compound & space group & system & method & remark & electron effective mass [m_e] \\
\hline
SnGeSi2O8 & Cmm2 & +1.6% biaxial strain in the (100) plane & DFT (PBEsol) & - & 0.28 \\
BaCaMg$_2$O$_4$ & P4/mmm, no. 123 & - & DFT (PBEsol) & - & 0.27 \\
TaN & I4$_1$md, no. 109 & +2% biaxial strain in the (001) plane & DFT (PBEsol) & doubtful & 0.30 \\
In$_2$AlSb$_3$ & Imm2, no. 44 & on the lattice of Ga2AlSb3 & DFT (PBEsol) & - & 0.29 \\